rev-vdW-DF2 run on SiCl2N(C(CH3)(NCH3))(CH3) fragment on Co–Si-terminated CoSi2 (110) finished: d_min(N–Si), adsorbate N to surface Si = 1.87 Å, d_min(N–Co), adsorbate N to surface Co = 2.02 Å, d_min(C–Co), adsorbate C to surface Co = 1.97 Å, d_min(Si–Co), adsorbate Si to surface Co = 2.19 Å, nearest-neighbour distance from adsorbate Si to surface Si = 2.77 Å, max. C-N bond length (adsorbate) = 1.51 Å
rev-vdW-DF2 run on SiH2N(CH3)2 adsorbed on the Si-terminated NiSi2(111) surface precovered with 15.6 Si atoms/nm², slab area 1.15 × 10⁻¹⁴ cm² per cell (remark: the surface itself rearranges; the layer rearranges into a lower form than its reference) finished: d_min(N–Si), adsorbate N to surface Si = 1.97 Å, nearest-neighbour distance from adsorbate Si to surface Si = 2.40 Å, intramolecular C–N bond length of the adsorbed species = 1.49 Å, intramolecular N–Si bond length of the adsorbed species = 1.92 Å, intramolecular Si–H bond length of the adsorbed species = 1.50 Å